amorphous gallium zinc oxide with an atomic Ga:Zn ratio of 5:1, O atom (bonded to 2 Ga and 1 Zn; 2.91 Å from the defect) at an O vacancy (charge +2; the missing O was bonded to 2 Ga and 1 Zn; nearest metals Zn at 2.2 Å, Ga at 2.4 Å, Ga at 2.9 Å, Zn at 3.3 Å and Ga at 3.3 Å) by r2SCAN (remark: such values missed their lab check; a learned potential made the glass; includes a lasting rearrangement of the glass) -> quadrupole coupling C_Q of ¹⁷O 5.56 MHz, field-gradient asymmetry η 0.52
corundum (Al2O3), Y–H complex (Y_Al–H_i), charge 0, spin 1/2, about C1 symmetry, nucleus: H with 2 Al at 1.91 to 2.00 Å and 6 O at 2.00 to 2.11 Å, part of the defect and with the most spin by PBEsol on HSE06 geometries (remark: this charge is never the stable one) -> isotropic ¹H hyperfine coupling a 1272 MHz, axial ¹H hyperfine coupling b (A∥ = a + 2b) 7.35 MHz, net spin on the atom (in its Voronoi cell) 0.613 electrons
interstitial O near the a-ZrO2/a-Al2O3 interface, charge-dependent bonding (+2: 2 Al + 1 Zr, -2: 3 Al), 0.9 Å within a-Al2O3 from interface 1 by HISS (remark: one site in one model; the defect moves or rebonds away from this site; not converged with the cell's size; the same calculation in HSE06 missed its lab check) -> effective correlation energy U (charge +1) -0.43 eV
amorphous HfO2 on amorphous In2O3, O atom (bonded to 1 H at 0.98 Å and 3 In at 2.19 to 2.28 Å; bonded to the added H; 3.1 Å into the amorphous In2O3 from the interface) at an In vacancy with added 3 H (charge +6; 3.0 Å into the amorphous In2O3 from the interface) in a stack by PBEsol ΔSCF on HSE06 geometries (remark: atoms' shifts narrowly missed their lab check; one small model of the interface; includes a wider rearrangement of the stack; an unsure alignment) -> core-level O 1s binding-energy shift (relative to the same atom without the defect) 2.38 eV, initial-state part of the O 1s shift (relative to the same atom without the defect) 1.69 eV, final-state (screening) part of the O 1s shift (relative to the same atom without the defect) 0.69 eV
TaSi2 (P6222), Sc on Ta's site by RPBE on r²SCAN geometries (remark: not checked against measurements) -> solution energy (against bulk Sc and bulk Ta) 0.16 eV
amorphous 3:1:2 indium-gallium-zinc oxide, O atom (bonded to 3 In and 1 Zn; 2.99 Å from the defect) at an O vacancy with one H 2.3 Å away (charge -1; as H on metal; the missing O was bonded to 3 In and 1 Ga; the metals nearest to the vacant site are Ga at 1.8 Å, In at 2.1 Å, In at 2.3 Å, In at 2.7 Å and Zn at 3.0 Å) by LAK on r²SCAN geometries (remark: such values missed their lab check; a learned potential made the glass; the structure isn't a minimum in HSE06; it may ionize in a larger cell; metals trap two of the electrons, and in HSE06 such forms are almost never as stable as charge +1) -> quadrupole coupling C_Q of ¹⁷O -2.42 MHz
bare Mo(110), band of the antisymmetric Mo-N stretch of NH bonded to three Mo (the higher in wavenumber of 2 such; one mode per cell) at the reacting site after the step NH2* → NH* + H* (earlier: NH2 is adsorbed alone), 1.1 nm² cell by PBEsol (remark: not checked against measurements; the product may have lower forms) -> infrared intensity (per cell, field normal to the surface) 0.0 km/mol
SiC (4H polytype, (0001) surface, each top Si singly H-terminated), etch step (*C)SiH3 + *Si-H → *C-*Si + SiH4(g), where the two that stay were already bonded before the step (SiH4 leaving, with a neighbour's H; once the site has reacted with 2 H2), lateral cell size: 0.98 nm² by HSE06-D3(BJ)//r²SCAN+rVV10 (remark: on the hexagonally stacked one of this polytype's two terraces) -> computed gap of the thin slab with its surface states (before the step) 3.41 eV, highest occupied level of the slab (before the step, relative to vacuum) -6.41 eV, lowest unoccupied level of the slab (before the step, relative to vacuum) -2.99 eV, computed gap of the thin slab with its surface states (at the transition state) 2.82 eV
wurtzite Al0.67Sc0.33N(0001) thin-film capacitor with its top and bottom Mo(110) electrodes shorted together, 8 cation planes thick, ordered alloy with zigzag chains of the rarer cation, bcc Mo strained to fit the film, abrupt single-domain model, with Ru in place of the metal of the electrode's first plane at its top interface, polarized toward the top interface, at the interface that the polarization points toward by r²SCAN+rVV10 (remark: not checked against measurements; an electrode reconstructed) -> areal density of contacts from the film's Sc to the electrode's Ru 21.7 per nm², shortest length of contacts from the film's Sc to the electrode's Ru 2.52 Å, mean length of contacts from the film's Sc to the electrode's Ru 3.44 Å, areal density of contacts from the film's Al to the electrode's Ru 21.7 per nm², shortest length of contacts from the film's Al to the electrode's Ru 2.65 Å, mean length of contacts from the film's Al to the electrode's Ru 2.77 Å
wurtzite AlN (P63mc), Si on Al's site next to a vacancy of N, charge +1, spin 1/2, about Cs symmetry, nucleus: N with 1 Si at 1.80 Å and 3 Al at 1.91 to 1.94 Å, 1.8 Å from the atom with the most spin by HSE06 -> net p spin on the atom (in its PAW sphere) 0.029 electrons
tin adatom on ruthenium (10-10) by r²SCAN+rVV10 (remark: this method missed its lab check on barriers; the slab's magnetism may be an artefact) -> hopping diffusion barrier in the easiest direction 0.304 eV, hopping diffusion barrier in the second easiest direction 1.180 eV
monoclinic HfO2 (P21/c), Sr–Zr complex (Sr_Hf–Zr_Hf), charge -1, spin 1/2, about C1 symmetry, nucleus: Hf with 7 O at 2.03 to 2.28 Å, 3.89 Å from the atom with the most spin by r²SCAN on HSE06 geometries (remark: the isotropic part lacks core polarization) -> isotropic ¹⁷⁷Hf hyperfine coupling a 5.30 MHz, axial ¹⁷⁷Hf hyperfine coupling b (A∥ = a + 2b) 3.50 MHz
the gas-phase reaction IrF → Ir + F by CCSD(T)//PBE0-D3(BJ) (remark: not checked against measurements; spin-orbit coupling is treated only roughly; the program warned about an electronic state) -> bond dissociation enthalpy at 298 K 356.3 kJ/mol
Si2Cl6* dissociation to 2 SiCl3* on the Si-terminated (112) surface of tetragonal MoSi2 with 12.1 F adatoms per nm², periodic surface cell of 1.24 square nanometres by harmonic transition-state theory on rev-vdW-DF2 (remark: this method missed its lab check on clean surfaces' barriers; the surface itself rearranges; may include a further rebuilding of the surface; only an estimate, as no saddle converged; may be too fast, as any rise to the separated fragments isn't counted) -> log10 of the forward rate constant in s⁻¹ (200 °C) -16.3, log10 of the forward rate constant in s⁻¹ (300 °C) -11.0, log10 of the forward rate constant in s⁻¹ (400 °C) -7.3, log10 of the reaction probability per collision from the gas (300 °C, if the layer doesn't block it) -23.5
monoclinic ZrO2, Ga–Ge complex (Ga_Zr–Ge_Zr), charge 0, spin 1/2, about C1 symmetry, nucleus: Ge with 6 O at 1.87 to 2.00 Å, part of the defect, 1.88 Å from the atom with the most spin by HSE06 (remark: a lower, rearranged state exists) -> quadrupole coupling eQVzz/h of ⁷³Ge -11.8 MHz, field-gradient asymmetry η 0.14, net spin on the atom (in its Voronoi cell) -0.008 electrons, net s spin on the atom (in its PAW sphere) -0.004 electrons, net p spin on the atom (in its PAW sphere) -0.006 electrons
Ge-I, S–O complex (S_Ge–O_i), lowest-energy configuration for each charge state by HSE06 -> change in formation energy at a hydrostatic volume change of -1.5% (charge 0) 101 meV, change in formation energy at a hydrostatic volume change of +1.5% (charge 0) -105 meV, change in formation energy at -2% biaxial strain in the (001) plane in the most favourable orientation (charge 0) 121 meV, change in formation energy at +2% biaxial strain in the (001) plane in the most favourable orientation (charge 0) -228 meV, change in formation energy at -1% strain under uniaxial stress along [110] in the most favourable orientation (charge 0) -46 meV, change in formation energy at +1% strain under uniaxial stress along [110] in the most favourable orientation (charge 0) -141 meV
amorphous 5:1:6 indium-gallium-zinc oxide, Zn atom (with a share of the trapped electrons; neighbours O at 1.92, 2.03 and 2.11 Å; nearest metal In at 2.56 Å; 1.76 Å from the defect) at an O vacancy with one H 3.7 Å away (charge -1; as H on metal; the missing O was bonded to 2 In and 2 Zn; the metals nearest to the vacant site are Zn at 1.8 Å, In at 2.0 Å, Zn at 2.3 Å, In at 2.7 Å and In at 3.4 Å) by r²SCAN ΔSCF (remark: not checked against measurements; a learned potential made the glass; it may ionize in a larger cell; metals trap two of the electrons, and in HSE06 such forms are almost never as stable as charge +1; without the cell's charged background, about 0.2 eV higher per unit of positive charge) -> core-level Zn 2p binding-energy shift (relative to its element's mean in the defect-free film) -0.18 eV
the reaction HCl* + O* → OH* + Cl* on Al-terminated Ni2Al3(10-11) by rev-vdW-DF2 -> Cl-H distance in the transition state (breaking bond) 1.38 Å, H-O distance in the transition state (forming bond) 1.57 Å, magnitude of the transition state's imaginary frequency (rigid slab) 57 cm-1, net Bader charge on the adsorbate in the transition state -1.81 e, zero-point correction to the forward barrier 0.01 eV
wurtzite GaN (P63mc), B on Ga's site next to Cd on Ga's site, charge -1, C1 symmetry, local vibrational mode: the 2nd highest of 7 by HSE06 at r²SCAN's lattice (remark: may lie within the host's longitudinal optical band) -> harmonic wavenumber 776 cm-1
the gas-phase dissociative ionization e⁻ + VPhCl3 → VCl3 + Ph⁺ + 2 e⁻ by B2GP-PLYP-D3(BJ)//ωB97X-D3(BJ) (remark: not checked against measurements) -> thermochemical threshold energy at 0 K 10.73 eV
silicon diffusion along the Σ=5 (001) twist boundary of face-centred cubic Ir by RPBE (remark: the same calculation in r2SCAN missed its lab check; may depend on the cell's width) -> migration barrier of the Si interstitial or interstitialcy (along [310]) 2.22 eV, migration barrier of the Si interstitial or interstitialcy (along [-130]) 2.22 eV
gaseous Sn(CH3O)2Cl2 by ωB97X-D3(BJ) -> dipole moment 0.39 D
tetragonal Pt2Si (I4/mmm), freestanding 0.61-nm-thick (112)-oriented thin film, at 300 K, for charge transport in the [1-10] direction in a slab of 3 atomic planes by r2SCAN (remark: not checked against measurements) -> ballistic conductance per width 2.27 G₀/nm, ballistic conductance per cross-sectional area 0.288 ×10¹⁵ S/m², ratio to the bulk's ballistic conductance per area 0.533, ratio to the bulk's conductivity (at the same constant relaxation time) 0.289
CH3CH(CH3)NCCH3* → CH3CH(CH3)NCCH2* + H*, Al/Cu-terminated η2-CuAl(001), axes b < c < a by harmonic transition-state theory on rev-vdW-DF2 (remark: this method missed its lab check on barriers) -> log10 of the forward rate constant in s⁻¹ (200 °C) 2.5, log10 of the forward rate constant in s⁻¹ (300 °C) 4.2, log10 of the forward rate constant in s⁻¹ (400 °C) 5.4, log10 of the backward rate constant in s⁻¹ (300 °C, per site at unit coverages) 5.1
β-Si3N4(0001) with 6.0 NH2 and 6.0 NH per nm², band of the Si-N stretch of NH2 bonded to Si (mixed with the motion of the slab's own bonds; one mode per cell) at the reacting site after the step N-HfCl2(NH2)* + NH3 → N-HfCl(NH2)2* + HCl (earlier: HfCl4 binds at N-H and loses Cl as HCl, then NH3 replaces the grafted group's Cl with NH2, releasing HCl), 1.5 nm² cell by PBEsol (remark: not checked against measurements; the product may have lower forms; less sure, as it couples to atoms that were held; rough, from few k-points) -> infrared intensity (per cell, summed over both in-plane directions) 44 km/mol
amorphous In-Ga oxide (In:Ga = 2:1), O atom (bonded to 3 In and 1 Ga; 3.13 Å from the defect) at an O vacancy holding one H (charge +1; as H on metal; the missing O was bonded to 2 In and 1 Ga; nearest metals Ga at 1.9 Å, In at 2.3 Å, In at 2.6 Å, In at 3.2 Å and In at 3.4 Å) by LAK on r²SCAN geometries (remark: such values missed their lab check; a learned potential made the glass) -> quadrupole coupling C_Q of ¹⁷O 2.88 MHz
beta-Ga2O3 (C2/m), C on O's site next to a vacancy of O, on the O site with 4 Ga neighbours at a mean 2.01 Å and the O site with 3 Ga neighbours at a mean 1.87 Å, net spin 1 μB at charge -1 and 0 μB at charge -2, in a metastable form at charge -1 by r2SCAN (remark: one charge is never the lowest (negative U); such values missed their lab check) -> relaxation energy (charge -1, from the geometry of charge -2) 0.96 eV, Huang Rhys factor (charge -1, from the geometry of charge -2) 25, effective phonon energy (charge -1, along the -1/-2 configuration coordinate) 32 meV, relaxation energy (charge -2, from the geometry of charge -1) 1.08 eV, Huang Rhys factor (charge -2, from the geometry of charge -1) 25, effective phonon energy (charge -2, along the -1/-2 configuration coordinate) 37 meV
homogeneous gas-phase protolytic reaction between GeH4 and HN(CH3)2 producing GeH3N(CH3)2 and H2 by transition-state theory with Eckart tunneling on ωB97M-V//ωB97X-D3(BJ) (remark: this method missed its lab check on rates) -> log10 of the reaction probability per collision (100 °C, high-pressure limit) -28.8, log10 of the reaction probability per collision (200 °C, high-pressure limit) -23.6, log10 of the reaction probability per collision (300 °C, high-pressure limit) -20.2, log10 of the reaction probability per collision (400 °C, high-pressure limit) -17.7
pre-reaction complex of the gas-phase protolysis Ta(CH3)2Cl3 + HCl → Ta(CH3)Cl4 + CH4, S = 0 by PBE0-D3(BJ)//ωB97X-D3(BJ) (remark: not checked against measurements) -> enthalpy at 298 K relative to the separated reactants -13.7 kJ/mol
NbC (Fm-3m), Ca on Nb's site, rich limits set by the pure elements or spontaneous vacancies, ignoring other compounds by r2SCAN (remark: not checked against measurements) -> solution energy (Nb-rich, Ca from bulk Ca) 0.69 eV, solution energy (C-rich, Ca from bulk Ca) 0.63 eV
c-BN, H interstitial, M_tot = 0 μ_B at q = +1, M_tot = 1 μ_B at q = 0 by DD-r²SCAN (remark: such values missed their lab check) -> relaxation energy (charge +1, from the geometry of charge 0) 0.85 eV, Huang Rhys factor (charge +1, from the geometry of charge 0) 8.3, effective phonon energy (charge +1, along the +1/0 configuration coordinate) 94 meV, relaxation energy (charge 0, from the geometry of charge +1) 1.03 eV, Huang Rhys factor (charge 0, from the geometry of charge +1) 8.9, effective phonon energy (charge 0, along the +1/0 configuration coordinate) 111 meV
amorphous 1:1:4 indium-gallium-zinc oxide, O atom (bonded to 2 Ga and 1 Zn; 3.97 Å from the defect) at an O vacancy (charge 0; the missing O was bonded to 3 Zn; nearest metals Zn at 1.6 Å, Zn at 1.7 Å, Zn at 2.1 Å, Zn at 3.0 Å and Zn at 3.0 Å) by r2SCAN (remark: not checked against measurements; a learned potential made the glass; with the core hole its sign may differ) -> initial-state O 1s binding-energy shift (relative to its element's mean in the defect-free film) 0.37 eV, initial-state O 1s binding-energy shift (relative to the same atom without the defect) 0.03 eV